Formula & Space group & Functional & Result \\
\hline
monoclinic Sr1 Te2 & C2/c & r2SCAN+rVV10 & mean Bader basin volume (Sr) 20.7 Å³; mean Bader basin volume (Te) 43.8 Å³ \\
triclinic C22H36N4O12 & P-1 & r2SCAN+rVV10 & mean Bader basin volume (C) 8.4 Å³; mean Bader basin volume (H) 5.0 Å³; mean Bader basin volume (O) 17.4 Å³; mean Bader basin volume (N) 9.8 Å³ \\
Li2Au4AlSn & R-3m & r2SCAN & mean Bader basin volume (Li) 3.3 Å³; mean Bader basin volume (Au) 25.1 Å³; mean Bader basin volume (Al) 6.5 Å³; mean Bader basin volume (Sn) 19.8 Å³ \\
tetragonal Cu3 Ga4 Y1 & P4/mmm & r2SCAN & mean Bader basin volume (Y) 16.0 Å³; mean Bader basin volume (Cu) 16.3 Å³; mean Bader basin volume (Ga) 16.6 Å³ \\
K2Cr2AsSe6 & C2/m & r2SCAN+rVV10 & mean Bader basin volume (K) 22.0 Å³; mean Bader basin volume (Cr) 10.6 Å³; mean Bader basin volume (As) 15.8 Å³; mean Bader basin volume (Se) 31.8 Å³ \\
Zr2Ir5Sn & Pbam & r2SCAN & mean Bader basin volume (Zr) 11.4 Å³; mean Bader basin volume (Ir) 18.4 Å³; mean Bader basin volume (Sn) 15.3 Å³ \\
monoclinic Ag1 Co1 O8 Se2 & C2/m & r2SCAN+U & mean Bader basin volume (Ag) 15.8 Å³; mean Bader basin volume (Co) 8.9 Å³; mean Bader basin volume (Se) 8.5 Å³; mean Bader basin volume (O) 14.6 Å³ \\
SrTiPd2 & P4/mmm & r2SCAN & mean Bader basin volume (Sr) 18.7 Å³; mean Bader basin volume (Ti) 10.5 Å³; mean Bader basin volume (Pd) 25.4 Å³ \\
monoclinic Ba1 In2 O4 & P21/c & r2SCAN & mean Bader basin volume (Ba) 23.3 Å³; mean Bader basin volume (In) 12.1 Å³; mean Bader basin volume (O) 14.0 Å³ \\
monoclinic La4 Ni2 Pd1 & Cc & r2SCAN & mean Bader basin volume (La) 25.2 Å³; mean Bader basin volume (Ni) 24.6 Å³; mean Bader basin volume (Pd) 29.3 Å³ \\
tetragonal Mn1 Nb3 Ta4 & P4/mmm & r2SCAN & mean Bader basin volume (Ta) 17.8 Å³; mean Bader basin volume (Nb) 16.8 Å³; mean Bader basin volume (Mn) 14.9 Å³ \\
monoclinic O4 Sr2 V1 & P21/c & r2SCAN+U & mean Bader basin volume (Sr) 16.8 Å³; mean Bader basin volume (V) 8.5 Å³; mean Bader basin volume (O) 16.0 Å³ \\
elpasolite K2LiInF6 & - & r2SCAN & mean Bader basin volume (K) 18.2 Å³; mean Bader basin volume (Li) 3.0 Å³; mean Bader basin volume (In) 10.7 Å³; mean Bader basin volume (F) 14.7 Å³ \\
CaZnSbF & P4/nmm & r2SCAN & mean Bader basin volume (Ca) 13.4 Å³; mean Bader basin volume (Zn) 15.6 Å³; mean Bader basin volume (Sb) 36.6 Å³; mean Bader basin volume (F) 14.1 Å³ \\
orthorhombic Rh2 Si1 Ta1 & Cmcm & r2SCAN & mean Bader basin volume (Rh) 16.8 Å³; mean Bader basin volume (Ta) 13.5 Å³; mean Bader basin volume (Si) 10.5 Å³ \\
monoclinic Ca3 Ga1 In3 & C2/m & r2SCAN & mean Bader basin volume (Ca) 16.3 Å³; mean Bader basin volume (In) 39.7 Å³; mean Bader basin volume (Ga) 28.2 Å³ \\
cubic Ca1 Mg5 & F-43m & r2SCAN & mean Bader basin volume (Ca) 17.3 Å³; mean Bader basin volume (Mg) 20.6 Å³ \\
trigonal Cr2 O8 Rb3 Tl1 & P-3m1 & r2SCAN & mean Bader basin volume (Rb) 26.6 Å³; mean Bader basin volume (Tl) 26.4 Å³; mean Bader basin volume (Cr) 7.3 Å³; mean Bader basin volume (O) 18.1 Å³ \\
tetragonal Ru2 Sc1 V1 & P4/mmm & r2SCAN & mean Bader basin volume (Sc) 9.7 Å³; mean Bader basin volume (V) 9.5 Å³; mean Bader basin volume (Ru) 19.9 Å³ \\
orthorhombic Ga1 Ni1 Rh1 Zn1 & Pmmm & r2SCAN & mean Bader basin volume (Ni) 12.2 Å³; mean Bader basin volume (Rh) 16.2 Å³; mean Bader basin volume (Zn) 10.7 Å³; mean Bader basin volume (Ga) 11.5 Å³ \\
rhombohedral Co2 S3 & R-3c & r2SCAN & mean Bader basin volume (Co) 9.1 Å³; mean Bader basin volume (S) 17.2 Å³ \\
orthorhombic Pd1 Sc1 Si2 & Cmcm & r2SCAN & mean Bader basin volume (Sc) 11.5 Å³; mean Bader basin volume (Pd) 21.3 Å³; mean Bader basin volume (Si) 16.4 Å³ \\
monoclinic C2H4K2N8O2 & P21/c & r2SCAN+rVV10 & mean Bader basin volume (K) 19.5 Å³; mean Bader basin volume (C) 6.6 Å³; mean Bader basin volume (O) 19.3 Å³; mean Bader basin volume (N) 13.3 Å³; mean Bader basin volume (H) 1.8 Å³ \\
monoclinic Np1 O6 Rb2 Tl3 & C2/m & r2SCAN & mean Bader basin volume (Rb) 25.2 Å³; mean Bader basin volume (Tl) 30.6 Å³; mean Bader basin volume (Np) 13.4 Å³; mean Bader basin volume (O) 15.2 Å³ \\
PdAuGa2 & C2/m & r2SCAN & mean Bader basin volume (Pd) 18.8 Å³; mean Bader basin volume (Au) 22.5 Å³; mean Bader basin volume (Ga) 14.4 Å³ \\
NaTiO(PO4) & P21/c & r2SCAN & mean Bader basin volume (Na) 8.2 Å³; mean Bader basin volume (Ti) 6.9 Å³; mean Bader basin volume (P) 2.8 Å³; mean Bader basin volume (O) 14.5 Å³ \\
tetragonal Ga1 La1 Mg1 Pd2 & I-4m2 & r2SCAN & mean Bader basin volume (La) 22.7 Å³; mean Bader basin volume (Mg) 6.3 Å³; mean Bader basin volume (Pd) 26.8 Å³; mean Bader basin volume (Ga) 19.7 Å³ \\
LaRhAu & Pmma & r2SCAN & mean Bader basin volume (La) 21.7 Å³; mean Bader basin volume (Rh) 21.6 Å³; mean Bader basin volume (Au) 27.3 Å³ \\
rhombohedral Ag4 Au1 Br5 & R3m & r2SCAN+rVV10 & mean Bader basin volume (Ag) 24.4 Å³; mean Bader basin volume (Au) 28.2 Å³; mean Bader basin volume (Br) 32.7 Å³ \\
tetragonal Li1 Mg6 O8 Sc1 & P4/mmm & r2SCAN & mean Bader basin volume (Li) 2.9 Å³; mean Bader basin volume (Mg) 4.5 Å³; mean Bader basin volume (Sc) 8.0 Å³; mean Bader basin volume (O) 14.1 Å³ \\
trigonal Co8 Nb3 Zr1 & P3m1 & r2SCAN & mean Bader basin volume (Zr) 13.1 Å³; mean Bader basin volume (Nb) 14.6 Å³; mean Bader basin volume (Co) 12.8 Å³ \\
monoclinic Cr1 Mn1 Te4 & P2/m & r2SCAN+rVV10 & mean Bader basin volume (Mn) 12.3 Å³; mean Bader basin volume (Cr) 12.0 Å³; mean Bader basin volume (Te) 33.4 Å³ \\